Computed values

According to OFR2, Sr_Ru in RuO₂ in Pa-3, #205 (1 in 8) has an average DOS within approximately ±0.4 eV of the Fermi level of 0.623 states/eV per atom. According to BLYP, Pt₂Ni₅Ga₂ in C2/m, #12 has a calculated energy gap of 0.00 eV. In experiments on Na (bcc, Im-3m), the mean surface energy is 0.273 J/m² (polycrystal, ultrasonic measurement). At the r2SCAN+D3(BJ) level, body-centered cubic Na (111) (14.5 Å film) (remark: doubtful: it includes the strain energy of another functional's geometry) shows a surface energy of 0.33 J m-2. At the DFT (r2SCAN) level, Lu_Y (site 2 of 2) in Y₃Sc₂Al₂N₇ in R-3m, #166 (1 in 9) (remark: doubtful) shows a c of 54.96 Å. According to rVV10, Ba₂Ag₄SnGe₃ in P-4m2, #115 has an average DOS within approximately ±0.4 eV of the Fermi level of 0.507 states/eV per atom. According to DFT (r2SCAN), the (110) surface of Y3NbRu4 in P4/mmm (9.3 Å film) has a mean nearest-neighbor separation of 2.727 Å, a slab thickness d between the centres of the outermost atoms of 7.452 Å and a shortest interatomic distance of 2.521 Å. At the hybrid DFT (HSE06) level, In₅PAs₂Sb₂ (100) in I-4m2, #119 (4.4 Å film) shows a calculated lowest direct bandgap of 1.518 eV. At the HSE06+D3(BJ) level, Br_Se in 1T-VSe₂ (1 in 18) (remark: doubtful) shows a net spin magnetic moment per cell of 4.034 Bohr magnetons and a largest atomic spin magnetic moment of 1.614 Bohr magnetons. According to hybrid DFT (HSE06), Ge_Al in La₅Pd₂Al in Fmmm, #69 (1 in 4) has a substitution energy E_sub of -1.12 eV. According to MS1, a (111) film of Ti3Te (about 7 Å thick, with Hf for the outermost Ti) has an average DOS within approximately ±0.2 eV of the Fermi level of 0.862 states/eV per atom. At the HSE06+D3(BJ) level, Pb_Sn in SnSe₅ in C2/m, #12 (1 in 6) (remark: doubtful: it includes the strain energy of another functional's geometry) shows a substitution energy E_sub of 1.25 eV. According to r2SCAN+rVV10, hexagonal perovskite CsVCl₃ (remark: not the ground state; doubtful: it includes the strain energy of another functional's geometry) has an enthalpy of formation of -2.06 eV/atom.